Computed values

With optB86b-vdW on r²SCAN geometries, we obtain for the Cd_Si defect in Ni₃Si (space group No. 221) (remark: not checked against measurements) a solution energy (against bulk Cd and bulk Si) of 2.60 eV.

Calculations on the gas-phase conversion of IrCl(CO)₃ to Ir(SiHCl₂)(CO)₃ via silylation by SiH₂Cl₂ with release of HCl with CCSD(T)//ωB97X-D3(BJ) (remark: not checked against measurements; its basis overbinds saddles with such heavy atoms, so the barrier is probably too low) yield a transition-state enthalpy at 298 K (relative to the separated reactants, singlet path, step 2 of 2) of 50.1 kJ/mol.

With r²SCAN+rVV10, we obtain for the Bi_Se defect in As₂Se₃ (space group No. 12) (Wyckoff position 4i, 3-fold coordinated by As, average bond length 2.58 Å) a Bader charge of the Bi atom (defect charge +3) of 0.91 e, a Bader charge of the Bi atom (defect charge +1) of 0.76 e and a Bader charge of the Bi atom (defect charge -1) of 0.40 e.

With r²SCAN+rVV10, we obtain for aniline adsorbed on bare monoclinic ZrO2(001) (coverage 0.93 per nm², intact) (remark: the surface is metastable, as it has a lower form) a net Bader charge on the adsorbate of 0.08 e and a vacuum level shift on adsorption of -0.74 eV.

With RPBE + transition-state theory with a kT/h prefactor, we obtain for a Si dangling bond (backed by three Si, a model of the Pb1 centre) near the interface of SiO₂/Si(001) (model 2) (1.1 Å into the Si from interface 2, total charge 0, reaction: Si• + HF → Si-F + H) (remark: one path at one site in one model; the released atom ends up bonded, not free; an end point may not be fully relaxed; the products have a lower arrangement; not checked against measurements) a log10 of the zero-point-corrected reverse rate per second (at 125 °C) of -2.3 and a log10 of the zero-point-corrected reverse rate per second (at 400 °C) of 4.2.

With GGA-PBEsol, we obtain for the band of the skeletal bend at Mo bonded to three N and O (mixed with the skeletal bend at N bonded to two C and Mo; 2 modes per cell) at the reacting site before the step O-Mo(NMe2)3* → O-MoH(NMe2)2* + MeN=CH2 (earlier: Mo(NMe2)4 binds at O-H and loses NMe2 as HNMe2) on α-cristobalite SiO₂(101) slab bearing 4.9 single silanols (≡Si-OH) per square nanometer of surface (cell area 1.6 nm²) (remark: not checked against measurements; less sure, as it couples to atoms that were held; rough, from few k-points) an infrared intensity (per cell, summed over both in-plane directions) of 60 km/mol.

With PBEsol on rescaled r²SCAN geometries, we obtain for a free-standing (112) slab, 2.28 nm thick, of Al₃Ti (space group No. 139) (D0₂₂ structure, 10 atomic layers) (remark: not checked against measurements) an excess energy over the bulk crystal (0 K) of 0.143 eV/atom and an excess energy per nominal surface area (0 K) of 1.68 J/m².

Calculations on sodium interstitial in amorphous Ni₅₅W₄₅ (atom relaxed after insertion at the largest voids, unweighted mean over sites) with r²SCAN (remark: a learned potential made the glass) yield a Bader charge of Na (at the easiest hop's saddle) of 0.73 e, a Bader volume of Na (at the easiest hop's saddle) of 6.5 Å³, a magnetic moment of Na (at the easiest hop's saddle) of 0 μB and a distance from Na to its nearest atom (at the easiest hop's saddle) of 2.36 Å.